When gaseous Cu(acac)(SMe2) (name: (acetylacetonato)(dimethyl sulfide)copper) is calculated with G0W0@ωB97X-D3(BJ)//ωB97X-D3(BJ) (remark: not checked against measurements), the binding energy of occupied level 13 counted down from the HOMO, degenerate levels counted once is 13.2 eV, the binding energy of occupied level 14 counted down from the HOMO, degenerate levels counted once is 13.7 eV, the binding energy of occupied level 15 counted down from the HOMO, degenerate levels counted once is 13.9 eV, the binding energy of occupied level 16 counted down from the HOMO, degenerate levels counted once is 14.5 eV, the binding energy of occupied level 17 counted down from the HOMO, degenerate levels counted once is 15.0 eV and the binding energy of occupied level 18 counted down from the HOMO, degenerate levels counted once is 15.4 eV.
When gaseous CoOBr (name: bromooxocobalt) is calculated with G0W0@ωB97X-D3(BJ)//ωB97X-D3(BJ) (remark: not checked against measurements), the binding energy of occupied level 13 counted down from the HOMO, degenerate levels counted once is 16.3 eV, the binding energy of occupied level 14 counted down from the HOMO, degenerate levels counted once is 23.8 eV, the binding energy of occupied level 15 counted down from the HOMO, degenerate levels counted once is 27.8 eV and the binding energy of occupied level 16 counted down from the HOMO, degenerate levels counted once is 30.2 eV.
We ran G0W0@ωB97X-D3(BJ)//ωB97X-D3(BJ) on gaseous Fe(C4H6)(CO) (name: (butadiene)(carbonyl)iron) (remark: not checked against measurements; spin-contaminated) and found that its binding energy of occupied level 13 counted down from the HOMO, degenerate levels counted once is 13.0 eV, its binding energy of occupied level 14 counted down from the HOMO, degenerate levels counted once is 14.3 eV, its binding energy of occupied level 15 counted down from the HOMO, degenerate levels counted once is 14.3 eV, its binding energy of occupied level 16 counted down from the HOMO, degenerate levels counted once is 14.9 eV, its binding energy of occupied level 17 counted down from the HOMO, degenerate levels counted once is 15.0 eV and its binding energy of occupied level 18 counted down from the HOMO, degenerate levels counted once is 15.1 eV.
We ran G0W0@ωB97X-D3(BJ)//ωB97X-D3(BJ) on gaseous Hf(iPr)Cl3 (name: trichloro(isopropyl)hafnium) (remark: not checked against measurements) and found that its binding energy of occupied level 13 counted down from the HOMO, degenerate levels counted once is 19.2 eV, its binding energy of occupied level 14 counted down from the HOMO, degenerate levels counted once is 22.6 eV, its binding energy of occupied level 15 counted down from the HOMO, degenerate levels counted once is 24.7 eV and its binding energy of occupied level 16 counted down from the HOMO, degenerate levels counted once is 24.8 eV.
When gaseous In(iPr)2 (name: diisopropylindium) is calculated with G0W0@ωB97X-D3(BJ)//ωB97X-D3(BJ) (remark: not checked against measurements), the binding energy of occupied level 13 counted down from the HOMO, degenerate levels counted once is 18.6 eV, the binding energy of occupied level 14 counted down from the HOMO, degenerate levels counted once is 22.1 eV, the binding energy of occupied level 15 counted down from the HOMO, degenerate levels counted once is 23.4 eV, the binding energy of occupied level 16 counted down from the HOMO, degenerate levels counted once is 23.7 eV and the binding energy of occupied level 17 counted down from the HOMO, degenerate levels counted once is 24.5 eV.
We ran G0W0@ωB97X-D3(BJ)//ωB97X-D3(BJ) on gaseous WOCl4(thf) (name: tetrachlorooxo(tetrahydrofuran)tungsten) (remark: not checked against measurements) and found that its binding energy of occupied level 13 counted down from the HOMO, degenerate levels counted once is 14.6 eV, its binding energy of occupied level 14 counted down from the HOMO, degenerate levels counted once is 14.7 eV, its binding energy of occupied level 15 counted down from the HOMO, degenerate levels counted once is 14.8 eV, its binding energy of occupied level 16 counted down from the HOMO, degenerate levels counted once is 15.1 eV, its binding energy of occupied level 17 counted down from the HOMO, degenerate levels counted once is 15.7 eV and its binding energy of occupied level 18 counted down from the HOMO, degenerate levels counted once is 15.9 eV.
We ran G0W0@ωB97X-D3(BJ)//ωB97X-D3(BJ) on gaseous RuI2(CO) (name: carbonyldiiodoruthenium) (remark: not checked against measurements) and found that its binding energy of occupied level 13 counted down from the HOMO, degenerate levels counted once is 12.7 eV, its binding energy of occupied level 14 counted down from the HOMO, degenerate levels counted once is 16.7 eV, its binding energy of occupied level 15 counted down from the HOMO, degenerate levels counted once is 16.7 eV, its binding energy of occupied level 16 counted down from the HOMO, degenerate levels counted once is 19.7 eV, its binding energy of occupied level 17 counted down from the HOMO, degenerate levels counted once is 20.8 eV and its binding energy of occupied level 18 counted down from the HOMO, degenerate levels counted once is 21.1 eV.
We ran G0W0@ωB97X-D3(BJ)//ωB97X-D3(BJ) on gaseous NbCl5(py) (name: pentachloro(pyridine)niobium) (remark: not checked against measurements) and found that its binding energy of occupied level 13 counted down from the HOMO, degenerate levels counted once is 14.0 eV, its binding energy of occupied level 14 counted down from the HOMO, degenerate levels counted once is 14.9 eV, its binding energy of occupied level 15 counted down from the HOMO, degenerate levels counted once is 15.5 eV, its binding energy of occupied level 16 counted down from the HOMO, degenerate levels counted once is 15.8 eV, its binding energy of occupied level 17 counted down from the HOMO, degenerate levels counted once is 17.0 eV and its binding energy of occupied level 18 counted down from the HOMO, degenerate levels counted once is 17.2 eV.